Calculated properties

optB88-vdW//rev-vdW-DF2 gives the net reaction Mo(CH2CHCH2)4(gas) + 12 HCOOH(gas) → Mo(solid) + 24 CO(gas) + 22 H2(gas) (remark: this method missed its lab check, putting depositions too far uphill) a reaction energy (electronic) of 27.06 eV, a reaction Gibbs energy at 200 °C with all gaseous species at partial pressures of 1 bar of -0.41 eV, a reaction Gibbs energy at 300 °C with all gaseous species at partial pressures of 1 bar of -4.97 eV and a reaction Gibbs energy at 400 °C with all gaseous species at partial pressures of 1 bar of -9.56 eV.
RPBE//rev-vdW-DF2 gives the reaction Ru(tmm)(CO)3(g) + 2 N2H4(g) → Ru(s) + 4 HCN(g) + 3 CO(g) + 5 H2(g) (tmm: trimethylenemethane) (remark: this method missed its lab check, putting depositions too far uphill) a reaction energy (electronic) of 6.13 eV, a reaction Gibbs energy at 200 °C with all gaseous species at partial pressures of 1 bar of -1.39 eV, a reaction Gibbs energy at 300 °C with all gaseous species at partial pressures of 1 bar of -2.65 eV and a reaction Gibbs energy at 400 °C with all gaseous species at partial pressures of 1 bar of -3.91 eV.
optB88-vdW//rev-vdW-DF2 predicts that the reaction Rh(C2H4)2(acac)(g) + 19/2 O3(g) → Rh(s) + 2 C2H4(g) + 3 CO2(g) + 2 CO(g) + 19/2 O2(g) + 7/2 H2O(g) (acac: acetylacetonate) (remark: this method missed its lab check, putting depositions too far uphill) has a reaction energy (electronic) of -29.94 eV, a reaction Gibbs energy at 200 °C with all gaseous species at partial pressures of 1 bar of -36.83 eV, a reaction Gibbs energy at 300 °C with all gaseous species at partial pressures of 1 bar of -38.24 eV and a reaction Gibbs energy at 400 °C with all gaseous species at partial pressures of 1 bar of -39.62 eV.